LAK on r2SCAN geometries gives 4H-SiC (P63mc) with Sb on 6.25% of the C sites (3.0×10²¹ cm⁻³) (periodic array of neutral dopants, site beside 4 Si (hexagonal), at the undoped r2SCAN lattice, site symmetry 3m, no spin-orbit coupling) (remark: not checked against measurements; another form is close in energy, and other methods may prefer it; the valence band edge is ill-defined) a calculated mean energy of the second-lowest minority-spin Sb p level in the gap (above the valence band edge) of 1.43 eV, a calculated bottom of the second-lowest minority-spin Sb p level in the gap (above the valence band edge) of 1.12 eV, a calculated top of the second-lowest minority-spin Sb p level in the gap (above the valence band edge) of 1.96 eV, a filling of the second-lowest minority-spin Sb p level in the gap of 97 % and a share on Sb of the second-lowest minority-spin Sb p level in the gap of 43 %.